Compound & Symmetry & System & Theory & Result \\
\hline
InSc$_{2}$N$_{3}$ & P$\bar{3}$m1 & (0001)-plane biaxial strain: +1.6% & PBE & mean atomic volume 12 Å³ per atom \\
Co$_{10}$NiCu & P3m1 & (0001)-plane biaxial strain: +1.6% & EAM (force field) & elastic strain energy 5.573 meV per atom; direction-averaged in-plane stress σ$_{ip}$ (positive for tension) 4.773 GPa \\